| formula | space group | case | method | remark | result |
|---|---|---|---|---|---|
| HfZrO4 | Pc | Zn on Hf's site, polar orthorhombic phase, Hf and Zr in alternate (001) planes, charge -1, spin 1/2, about C1 symmetry, nucleus: O with 1 Hf at 2.00 Å, 1 Zr at 2.09 Å and 1 Zn at 2.16 Å, 2.68 Å from the atom with the most spin | DD-PBE0 on HSE06 geometries | this charge is never the stable one | isotropic part of the ¹⁷O hyperfine tensor -6.18 MHz; A$_{dip}$(¹⁷O) (A∥ = A$_{iso}$ + 2A_dip) -7.34 MHz; Voronoi atomic spin population ρ 0.041 electrons |
| monoclinic ZrO2 | P21/c | C on O's site next to Y on Zr's site, charge +2, spin 1/2, on the O site with 3 Zr at a mean 2.09 Å, about C1 symmetry, nucleus: O with 4 Zr at 2.13 to 2.32 Å, 2.59 Å from the atom with the most spin | DD-PBE0 on HSE06 geometries | - | isotropic part of the ¹⁷O hyperfine tensor -7.62 MHz; A$_{dip}$(¹⁷O) (A∥ = A$_{iso}$ + 2A_dip) -2.26 MHz; ¹⁷O C$_{Q}$ -1.05 MHz; Voronoi atomic spin population ρ 0.018 electrons |
| ferroelectric orthorhombic HfO$_{2}$ | - | Zr substituting for Hf (Zr$_\text{Hf}$), charge -1, spin 1/2, about C1 symmetry, nucleus: O with 2 Hf at 2.02 to 2.07 Å and 1 Zr at 2.16 Å, 2.16 Å from the atom with the most spin | DD-PBE0 on HSE06 geometries | the electron may be partly the host's own | isotropic part of the ¹⁷O hyperfine tensor 3.86 MHz; A$_{dip}$(¹⁷O) (A∥ = A$_{iso}$ + 2A_dip) -1.80 MHz; ¹⁷O C$_{Q}$ 1.39 MHz; Voronoi atomic spin population ρ 0.037 electrons |
| α-quartz O$_{2}$Si | P3$_{2}$21 | As-Sn pair (As$_\text{Si}$–Sn$_\text{Si}$), charge 0, spin 1/2, about C1 symmetry, nucleus: O with 1 Si at 1.63 Å and 1 As at 1.75 Å, 1.75 Å from the atom with the most spin | DD-PBE0 on HSE06 geometries | this charge is never the stable one | isotropic part of the ¹⁷O hyperfine tensor -37.1 MHz; A$_{dip}$(¹⁷O) (A∥ = A$_{iso}$ + 2A_dip) -9.48 MHz; ¹⁷O C$_{Q}$ -7.65 MHz; Voronoi atomic spin population ρ 0.050 electrons |
| sapphire (Al$_{2}$O$_{3}$) | - | Pt substituting for Al (Pt$_\text{Al}$), charge +2, spin 1/2, about C1 symmetry, nucleus: O with 3 Al at 1.89 to 2.18 Å and 1 Pt at 1.90 Å, 1.9 Å from the atom with the most spin | HSE06 | - | isotropic part of the ¹⁷O hyperfine tensor -30.5 MHz; A$_{dip}$(¹⁷O) (A∥ = A$_{iso}$ + 2A_dip) -57.3 MHz; ¹⁷O C$_{Q}$ 6.11 MHz; electric field gradient asymmetry parameter 0.35; Voronoi atomic spin population ρ 0.338 electrons; atomic s spin population ρ$_{s}$ (PAW sphere) 0.006 electrons |
| rock-salt MgO | - | Pb substituting for Mg (Pb$_\text{Mg}$), charge +1, spin 1/2, about Oh symmetry, nucleus: O with 5 Mg at 2.02 to 2.16 Å and 1 Pb at 2.24 Å, 2.24 Å from the atom with the most spin, mean of 6 alike | DD-PBE0 on HSE06 geometries | - | isotropic part of the ¹⁷O hyperfine tensor -80.7 MHz; A$_{dip}$(¹⁷O) (A∥ = A$_{iso}$ + 2A_dip) -18.8 MHz; ¹⁷O C$_{Q}$ -1.67 MHz; Voronoi atomic spin population ρ 0.109 electrons |
| β-Ga2O3 | C2/m | K on Ga's site, charge -1, spin 1/2, on the Ga site with 6 O at a mean 2.00 Å, about C1 symmetry, nucleus: O with 3 Ga at 1.85 to 1.97 Å, 2.5 Å from the atom with the most spin | HSE06 | this charge is never the stable one | isotropic part of the ¹⁷O hyperfine tensor -33.4 MHz; A$_{dip}$(¹⁷O) (A∥ = A$_{iso}$ + 2A_dip) -20.8 MHz; ¹⁷O C$_{Q}$ 3.35 MHz; electric field gradient asymmetry parameter 0.61; Voronoi atomic spin population ρ 0.119 electrons; atomic s spin population ρ$_{s}$ (PAW sphere) 0.005 electrons |
| hafnon (HfO$_{4}$Si) | - | N-Si pair (N$_\text{O}$–Si$_\text{Hf}$), charge -2, spin 1/2, about C1 symmetry, nucleus: O with 2 Si at 1.64 to 1.77 Å and 1 Hf at 2.31 Å, 1.77 Å from the atom with the most spin | DD-PBE0 on HSE06 geometries | - | isotropic part of the ¹⁷O hyperfine tensor -84.7 MHz; A$_{dip}$(¹⁷O) (A∥ = A$_{iso}$ + 2A_dip) -7.42 MHz; ¹⁷O C$_{Q}$ -4.56 MHz; Voronoi atomic spin population ρ 0.051 electrons |
| rutile GeO$_{2}$ | - | As substituting for Ge (As$_\text{Ge}$), charge 0, spin 1/2, about D2h symmetry, nucleus: O with 2 Ge at 1.87 Å and 1 As at 1.95 Å, 1.95 Å from the atom with the most spin, mean of 2 alike | r2SCAN on HSE06 geometries | this charge is never the stable one; in a test radical the isotropic part was over 25% off the all-electron value | isotropic part of the ¹⁷O hyperfine tensor -112 MHz; A$_{dip}$(¹⁷O) (A∥ = A$_{iso}$ + 2A_dip) -10.1 MHz |
| cubic Y2O3 | Ia-3 | interstitial O next to interstitial O, charge +1, spin 1/2, about C1 symmetry, nucleus: O with 4 Y at 2.21 to 2.33 Å, 2.88 Å from the atom with the most spin | DD-PBE0 on HSE06 geometries | - | isotropic part of the ¹⁷O hyperfine tensor -3.48 MHz; A$_{dip}$(¹⁷O) (A∥ = A$_{iso}$ + 2A_dip) -3.33 MHz; ¹⁷O C$_{Q}$ -0.94 MHz; Voronoi atomic spin population ρ 0.017 electrons |